DFT results

formula	case	method	remark	isotropic 63Cu hyperfine splitting constant of the atom bearing the most spin density, in the 0 charge state [MHz]
Cu on Ga's site with added H near the interface of amorphous Al2O3 on amorphous InGaZnO4	1.9 Å into the amorphous InGaZnO4 from interface 1	DFT-HSE06	one site in one model; this method missed its lab check	-367.4